First-principles data

HSE06+D3(BJ) predicts that hexagonal NbW<sub>3</sub>Se<sub>6</sub>Te<sub>2</sub> (space group #187) (uniaxially strained by +0.8% along [1-100]) has a N(E) within ~0.4 eV of E<sub>F</sub> of 0.203 states/eV per atom. r2SCAN gives monoclinic Cu<sub>3</sub>AuAg<sub>6</sub> (space group #5) an average volume per atom of 15.7 Å^3/atom. LDA predicts that tetragonal SrCuMnGe<sub>2</sub> (space group #119) (uniaxially strained by +3% along [001]) has an average volume per atom of 17.8 Å^3/atom. SG4 predicts that cubic Ag<sub>3</sub>AsSe<sub>4</sub> (space group #215) has a bulk modulus B<sub>0</sub> of 57 GPa. PBEsol predicts that CuCoPtPd (space group Pmmm) (remark: without LO-TO splitting) has a highest optical phonon frequency at Γ of 238 cm^-1. r2SCAN gives orthorhombic BaEr<sub>2</sub>PdO<sub>5</sub> (space group #71) (remark: doubtful) an average volume per atom of 14.4 Å^3/atom. LDA predicts that orthorhombic Ti<sub>2</sub>MoGe<sub>6</sub> (space group #21) (+1% equibiaxial strain in (001)) has a N(E) within ~0.2 eV of E<sub>F</sub> of 0.318 states/eV per atom, a strain energy per atom of 3.033 meV atom⁻¹ and an average in-plane stress (tensile positive) of 3.161 GPa. r2SCAN predicts that orthorhombic ordered Mg<sub>0.2</sub>Cd<sub>0.4</sub>Hg<sub>0.4</sub>Te (space group #44) (+1.5% equibiaxial strain in (001)) has a calculated E<sub>g</sub> (direct) of 0.630 eV. HSE06 predicts that tetragonal HfCr<sub>4</sub>Al<sub>3</sub> (space group #123) (remark: doubtful: it relaxed to a cell whose proportions differ from the given one's by over 8%) has an E<sub>f</sub> of -0.04 eV/atom. PBEsol predicts that hexagonal copper hydride (space group #186) (+1.2% equibiaxial strain in (0001)) has an orientationally averaged effective hole mass (harmonic average) of 0.447 mₑ, a strain energy per atom of 0.882 meV atom⁻¹ and an average in-plane stress (tensile positive) of 1.700 GPa. PBEsol gives rhombohedral CaTiH<sub>4</sub> (space group #166) (lattice parameters set to SrTiH<sub>4</sub> values) an elastic constant C<sub>33</sub> of 122.7 GPa, an elastic constant C<sub>44</sub> of 46.51 GPa, a Voigt-Reuss-Hill Poisson ratio ν<sub>VRH</sub> of 0.180, an aggregate compressional wave velocity V<sub>P</sub> of 6.572 km/s, a transverse sound velocity v<sub>t</sub> of the polycrystalline aggregate of 4.104 km/s and a Θ<sub>D</sub> (elastic) of 617.4 K. r2SCAN+rVV10 predicts that C4H9PO4Se (space group Pc) has an E<sub>f</sub> of -0.48 eV/atom. HSE06 gives rhombohedral cesium hexafluorobromate (space group #166) (uniaxially strained by -3% along [0001]) a unit-cell edge length a of 5.915 Å, a cell parameter along the c axis of 15.56 Å, a mass density of 3.452 g/cc, an average nearest-neighbour interatomic distance of 2.046 Å, a min. Cs–1NN distance of 3.330 Å and a maximum first-shell Cs–neighbour separation r<sub>max</sub> of 3.330 Å. r2SCAN predicts that MnPt2Li (space group Fm-3m) (remark: not the ground state) has an E<sub>f</sub> of -0.62 eV/atom. PBE0 predicts that orthorhombic ordered In<sub>0.4</sub>Al<sub>0.6</sub>As<sub>0.6</sub>Sb<sub>0.4</sub> (space group #44) ((001) in-plane biaxial strain of +1.5%, no out-of-plane cell relaxation) has a calculated band gap of 1.56 eV. HSE06 predicts that tetragonal MnSiAl<sub>2</sub> (space group #139) (remark: doubtful; without LO-TO splitting) has a highest optical phonon frequency at Γ of 338 cm^-1. PET-OMAD-S (machine-learned potential) gives orthorhombic Pd<sub>10</sub>CdGaAs<sub>2</sub> (space group #47) (-0.5% equibiaxial strain in (100)) a strain energy per atom of 0.444 meV atom⁻¹ and an average in-plane stress (tensile positive) of -0.945 GPa. PET-OMat-S (machine-learned potential) predicts that trigonal Mn<sub>3</sub>Fe<sub>2</sub>Pd (space group #156) (remark: not the ground state) has a lowest zone-center optical phonon frequency (negative if imaginary) of 73.26 cm^-1. HSE12s gives orthorhombic Ti<sub>4</sub>Ge<sub>3</sub>O (space group #65) an average volume per atom of 15.4 Å^3/atom. rVV10 gives triclinic C<sub>10</sub>H<sub>16</sub>N<sub>2</sub>Se<sub>2</sub> (space group #2) (at 1 GPa) (remark: doubtful) a conduction-band effective mass of 2.35 mₑ. PBEsol gives tetragonal CoPd<sub>4</sub>Ni<sub>2</sub>Cu (space group #99) a magnetization M of 0.58 Bohr magnetons per atom. TM predicts that CTe2 (space group P42/mnm) (at 0.5 GPa) (remark: doubtful) has an orientationally averaged effective hole mass (harmonic average) of 0.560 mₑ. r2SCANh predicts that orthorhombic SrCa<sub>2</sub>TeN<sub>4</sub> (space group #31) has a threshold energy for strong absorption (10 per micrometer) of 4.048 eV, a reflectivity R(λ = 589 nm) of 14.16 %, a 589 nm refractive index of 2.207, a 589 nm extinction coefficient of 0.000, a 193 nm refractive index of 2.348 and a 193 nm extinction coefficient of 1.198. TASK predicts that tetragonal Sr<sub>2</sub>CdO<sub>3</sub> (space group #139) has a conduction-band effective mass of 0.41 mₑ.